DFT results

Formula, Case, Theory, Remark, Hill bulk modulus [GPa], Hill shear modulus [GPa]
"polar orthorhombic (Pca2_1) ZrO2, La on 3.12% of cation sites, Ga on 3.12% of cation sites, compensating O vacancies on 1.56% of O sites", "stress-free, Zr30LaGaO63 SQS supercell, one configuration", r²SCAN+rVV10, not checked against measurements, 188, 100
polar o-ZrO2 co-doped on the cation sublattice with Al (12.5%) and Ta (12.5%), "stress-free, Zr24Al4Ta4O64 SQS supercell, one configuration", r²SCAN+rVV10, "not checked against measurements; uncertain, as one strain is very soft", 160, 82
monoclinic (P21/c) HfO2 with Sn on 25% of the cation sites, "stress-free, one quasi-random Hf24Sn8O64 cell", r²SCAN+rVV10, not checked against measurements, 207, 82
polar orthorhombic (Pca21) Hf0.5Zr0.5O2 with Y on 12.5% of the cation sites and compensating vacancies on 3.12% of the O sites, "stress-free, Hf14Zr14Y4O62 SQS supercell, one configuration", GGA-PBEsol, not checked against measurements, 202, 85
polar orthorhombic (Pca21) Hf0.5Zr0.5O2 with Ta on 6.25% of the cation sites and N on 3.12% of the anion sites, "stress-free, one quasi-random Hf15Zr15Ta2O62N2 cell", LDA, not checked against measurements, 235, 116
polar o-ZrO2 co-doped on the cation sublattice with Ge (3.12%) and Ti (3.12%), "stress-free, Zr30GeTiO64 SQS supercell, one configuration", LDA, not checked against measurements, 207, 103
orthorhombic Pca2_1 ZrO2:Y (6.25% of cation sites) with compensating vacancies on 1.56% and additional uncompensated vacancies on 3.12% of the O sites, "stress-free, Zr30Y2O61 SQS supercell, one configuration", LDA, not checked against measurements, 211, 97
"polar HfO2 (Pca2_1, No. 29) with 12.5% overall cation-site Y occupancy built up by successively filling adjacent cation layers parallel to the bc plane and 3.12% of the O positions left empty to compensate", "Hf28Y4O62 periodic cell, no epitaxial constraint, relaxed lattice", LDA, not checked against measurements, 227, 97
monoclinic P21/c ZrO2 with uncompensated V_O on 3.12% of the O sites, "Zr32O62 periodic cell, no epitaxial constraint, relaxed lattice", r²SCAN+rVV10, not checked against measurements, 160, 90
Hf0.5Zr0.5O2:Al (6.25 cat%) in the monoclinic P21/c phase with compensating V_O on 1.56% of sites, "stress-free, Hf15Zr15Al2O63 SQS supercell, one configuration", r²SCAN+rVV10, not checked against measurements, 189, 90
"polar orthorhombic (Pca2_1) HfO2, Y on 6.25% of cation sites, Sc on 6.25% of cation sites, compensating O vacancies on 3.12% of O sites", "stress-free, Hf28Y2Sc2O62 SQS supercell, one configuration", HSE, not checked against measurements, 210, 101
HfO2:Sm (12.5 cat%) in the monoclinic P21/c phase with compensating V_O on 3.12% of sites, "stress-free, Hf28Sm4O62 SQS supercell, one configuration", r²SCAN+rVV10, not checked against measurements, 187, 91
Dy-doped tetragonal (P42/nmc) Hf0.5Zr0.5O2 with Dy on 12.5% of cation sites and compensating vacancies on 3.12% of O sites, "stress-free, Hf14Zr14Dy4O62 SQS supercell, one configuration", r²SCAN+rVV10, "not checked against measurements; the tetragonal cell is distorted, and is tetragonal only on average; nearer to cubic than to tetragonal", 220, 81
polar orthorhombic (Pca21) Hf0.5Zr0.5O2 with Mg on 6.25% of the cation sites and compensating vacancies on 3.12% of the O sites, "stress-free, Hf15Zr15Mg2O62 SQS supercell, one configuration", HSE, not checked against measurements, 205, 99
ZrO2:Yb (18.8 cat%) in the monoclinic P21/c phase with compensating V_O on 4.69% of sites, "stress-free, Zr26Yb6O61 SQS supercell, one configuration", r²SCAN+rVV10, not checked against measurements; the monoclinic phase is strongly distorted, 153, 74
monoclinic P21/c ZrO2 co-doped with Al (6.25%) and W (3.12%) on the cation sublattice, "stress-free, Zr29Al2WO64 SQS supercell, one configuration", r²SCAN+rVV10, not checked against measurements, 193, 83
polar orthorhombic (Pca21) Hf0.5Zr0.5O2 with Lu on 18.8% of the cation sites and compensating vacancies on 4.69% of the O sites, "stress-free, Hf13Zr13Lu6O61 SQS supercell, one configuration", r²SCAN+rVV10, not checked against measurements; the polar phase is strongly distorted, 213, 91
"polar orthorhombic (Pca21) ZrO2 with Sr on 6.25% of the cation sites and compensating vacancies on 3.12% of the O sites, with the dopants filling adjacent cation planes in turn, normal to the polar phase's b axis", "stress-free, Zr30Sr2O62 cell", r²SCAN, not checked against measurements, 183, 89
polar orthorhombic (Pca21) ZrO2 with Zn on 6.25% of the cation sites and compensating vacancies on 3.12% of the O sites, "stress-free, Zr30Zn2O62 SQS supercell, one configuration", HSE, not checked against measurements, 191, 88
"HfO2, tetragonal, S.G. P42/nmc, cation sites 12.5% Al and 12.5% Ta", "stress-free, Hf24Al4Ta4O64 SQS supercell, one configuration", r²SCAN+rVV10, "not checked against measurements; the tetragonal cell is distorted, and is tetragonal only on average", 177, 56
"polar orthorhombic (Pca2_1) ZrO2, Al on 6.25% of cation sites, Ge on 3.12% of cation sites, compensating O vacancies on 1.56% of O sites", "stress-free, Zr29Al2GeO63 SQS supercell, one configuration", LDA, not checked against measurements; the polar phase is strongly distorted, 211, 79
polar orthorhombic (Pca21) ZrO2 with S on 6.25% of the anion sites, "Zr32O60S4 periodic cell, no epitaxial constraint, relaxed lattice", r²SCAN+rVV10, not checked against measurements, 195, 87
polar o-Hf0.5Zr0.5O2 co-doped on the cation sublattice with Ga (12.5%) and Nb (12.5%), "stress-free, Hf12Zr12Ga4Nb4O64 SQS supercell, one configuration", GGA-PBEsol, "not checked against measurements; uncertain, as one strain is very soft", 164, 86
Te-doped tetragonal ZrO2 (P42/nmc) with 6.25% of the cation sites substituted, "stress-free, Zr30Te2O64 SQS supercell, one configuration", r²SCAN+rVV10, not checked against measurements, 165, 67
"polar orthorhombic (Pca2_1) Hf0.5Zr0.5O2, La on 3.12% of cation sites, Ga on 3.12% of cation sites, compensating O vacancies on 1.56% of O sites", "stress-free, Hf15Zr15LaGaO63 SQS supercell, one configuration", LDA, not checked against measurements, 203, 105
"polar orthorhombic (Pca21) Hf0.5Zr0.5O2 with La on 3.12% of the cation sites, Y on 3.12% of the cation sites and compensating vacancies on 1.56% of the O sites", "stress-free, one quasi-random Hf15Zr15LaYO63 cell", HSE, not checked against measurements, 203, 104
"polar orthorhombic Pca21 phase of HfO2 in which aluminum replaces 6.25% of the cations, filling consecutive cation planes normal to c one at a time, and 1.56% of the oxygen atoms are removed for charge balance", "Hf30Al2O63 periodic cell, no epitaxial constraint, relaxed lattice", LDA, not checked against measurements, 222, 110
polar orthorhombic (Pca21) Hf0.5Zr0.5O2 with Yb on 6.25% of the cation sites and compensating vacancies on 1.56% of the O sites, "stress-free, one quasi-random Hf15Zr15Yb2O63 cell", r²SCAN+rVV10, not checked against measurements, 216, 106
ZrO2:Ba (9.38 cat%) in the monoclinic P21/c phase with compensating V_O on 4.69% of sites, "stress-free, Zr29Ba3O61 SQS supercell, one configuration", r²SCAN+rVV10, not checked against measurements, 148, 76
"polar orthorhombic (Pca2_1) Hf0.5Zr0.5O2, Y on 6.25% of cation sites, Ga on 6.25% of cation sites, compensating O vacancies on 3.12% of O sites", "stress-free, Hf14Zr14Y2Ga2O62 SQS supercell, one configuration", r²SCAN, not checked against measurements, 193, 87
"tetragonal (P42/nmc) ZrO2 with Y on 12.5% of the cation sites and compensating vacancies on 3.12% of the O sites, with the dopants filling adjacent cation planes in turn, normal to the polar phase's a axis", "Zr28Y4O62 periodic cell, no epitaxial constraint, relaxed lattice", r²SCAN+rVV10, "not checked against measurements; the tetragonal cell is distorted, and is tetragonal only on average", 194, 75
polar orthorhombic (Pca21) HfO2 with Al on 6.25% of the cation sites and compensating vacancies on 1.56% of the O sites, "stress-free, Hf30Al2O63 SQS supercell, one configuration", r²SCAN+rVV10, not checked against measurements, 202, 94